Simulation summary

Compound; System; Method; Remark; Electronic energy of the product complex relative to the isolated reactants [kJ/mol]
Si-O bond rupture in the Si(C3H7)(OH)2-OSiH3 model cluster by H3PO4-assisted water attack in aqueous solution, representing a low-k film or a silane monolayer; plus 3 explicit H2O, etchant conc. 1 M, proceeding associatively; ωB97M-V/SMD//B3LYP-D4; this method missed its lab check; -31.8
Si-O hydrolysis in Si(OH)3-OSi(NH2)3 (SiON cluster model, aqueous, H3PO4-assisted); plus 3 explicit H2O, etchant conc. 1 M, proceeding associatively; ωB97M-V/SMD//B3LYP-D4; this method missed its lab check; -79.6
Ge–Ge scission by F⁻ in aqueous media (germanium modeled as the Ge(GeH3)(OH)F–GeH3 cluster); plus 3 explicit H2O, etchant conc. 1 M, proceeding associatively; ωB97M-V/SMD//B3LYP-D4; this method missed its lab check; -64.3
aqueous oxalic acid attack breaking the Al-O bond of Al(OH)2(H2O)-OAl(OH)2(H2O) (Al2O3 cluster model); 3 extra explicit H2O, [etchant] = 1 M, incoming ligand coordinates to the metal first; ωB97M-V/SMD//B3LYP-D4; "this method missed its lab check; includes the metal's uptake of water; the metal may hold too few waters; forms with a further bridge, which can be much lower, were left out"; -177.4
aqueous ScF2(H2O)-OSc(OH)2(H2O) + H3PO4 reaction (Sc–O cleavage, Sc2O3 cluster model); 3 extra explicit H2O, [etchant] = 1 M, incoming ligand coordinates to the metal first; ωB97M-V/SMD//B3LYP-D4; "this method missed its lab check; includes the metal's uptake of water; the metal may hold too few waters; forms with a further bridge, which can be much lower, were left out"; -221.8
the aqueous cleavage of the Si-P bond of SiH2(OH)-PH2 (a cluster model of phosphorus-doped silicon) by water (helped by H3PO4); 3 further explicit waters, etchant at 1 mol/L, associative path; ωB97M-V/SMD//B3LYP-D4; this method missed its lab check; -95.4
aqueous AlF2(H2O)3-F + HF reaction (Al-F cleavage); 3 extra explicit H2O, [etchant] = 1 M, incoming ligand coordinates to the metal first; ωB97M-V/SMD//B3LYP-D4; this method missed its lab check; -63.2
Al–N bond cleavage in Al(OH)2(H2O)-NHAl(OH)2(H2O) (AlN cluster model) by HF2⁻ and NH4⁺ in aqueous solution; microsolvated by 3 additional H2O, c(preassociated etchant) = 1 mol/L, entering ligand first adds to the metal center; ωB97M-V/SMD//B3LYP-D4; "this method missed its lab check; includes the metal's uptake of water; the metal may hold too few waters; forms with a further bridge, which can be much lower, were left out"; -210.5